Simulation summary

When a TaO(110) slab (Pm-3m, no. 221) (12.8 Å film) is calculated with r2SCAN, the average nearest-neighbor distance is 2.034 angstrom, the vertical distance between the film's topmost and bottommost nuclei is 11.53 angstrom and the closest atom–atom distance is 1.936 angstrom.

We ran r2SCAN on a ScSbTe(100) slab (Pnma, no. 62) (15.0 Å film) and found that its electronic density of states near the Fermi level (within about 0.2 eV) is 0.307 states/eV per atom.

When an ε′-FeH(11-20) slab (5.2 Å film) is calculated with HISS, the electronic density of states near the Fermi level (within about 0.2 eV) is 0.071 states/eV per atom, the spin polarization ratio near the Fermi energy is -22.13 % and the maximum site-projected spin moment is 2.833 μ_B.

We ran SCAN+rVV10 on a Cs₂BaCd₂O₄(010) slab (C2/m, no. 12) (7.9 Å film) and found that its EA is 1.66 eV.

We ran HSE06 on a substitutional palladium impurity at the copper site in BaCu₂Al₃ (P6/mmm, no. 191) (1 in 12) and found that its electronic density of states near the Fermi level (within about 0.4 eV) is 0.306 states/eV per atom.

We ran HSE06 on a EuTiO₃Cl(100) slab (C2/m, no. 12) (9.3 Å film) (remark: doubtful: it includes the strain energy of another functional's geometry) and found that its surface energy is 1.01 J m⁻².

When a Hg₂Zn₃S₅(010) slab (Imm2, no. 44) (9.9 Å film) is calculated with Stillinger-Weber (force field), the surface energy is 0.71 J m⁻².

We ran HISS on the (110) surface of TaRuCoGa (F-43m) (8.5 Å film) and found that its net magnetization is 0.27 μ_B/atom.

We ran TM on a Rb₂AgCoCl₆(10-10) slab (P-3m1, no. 164) (17.8 Å film) and found that its calculated minimum direct band gap is 1.233 eV.

We ran HISS on an AlBP₂(100) slab (Pmn2₁, no. 31) (12.1 Å film) and found that its ionization potential (IP) is 5.96 eV.

When Ba₃Mg₅ZnSb₆ (P31m, no. 157) is calculated with r2SCAN, the volume per atom is 32.0 Å³ per atom.

We ran SCAN+rVV10 on a TiWO₃(100) slab (C2/m, no. 12) (15.6 Å film) (remark: doubtful: it includes the strain energy of another functional's geometry) and found that its surface energy is 1.53 J m⁻².

We ran r2SCAN on a PtIn₅(100) slab (P2₁/m, no. 11) (8.3 Å film) and found that its work function φ is 4.11 eV.

We ran r2SCAN+D3(BJ)-ATM+SOC on a MgGaAs(001) slab (C2, no. 5) (15.0 Å film) (remark: doubtful: it includes the strain energy of another functional's geometry) and found that its surface energy is 0.47 J m⁻².

When a V₉Ir(100) slab (C2/m, no. 12) (12.0 Å film) is calculated with PBEsol, the work function φ is 3.89 eV.

We ran LDA on a substitutional tin impurity at the titanium site (site 1 of 4) in Ti₄V₃C₃N₄ (R3m, no. 160) (25% Sn) and found that its electronic density of states near the Fermi level (within about 0.4 eV) is 0.471 states/eV per atom.